SiC in P3m1, Mo substituting for Si (site 2 of 5), 1 in 20 by PBEsol (remark: doubtful: the moment doesn't fit the electron count, so bands are partly filled on this k-mesh) -> total spin moment per cell 0.875 μB, highest spin moment of any atom 0.611 μB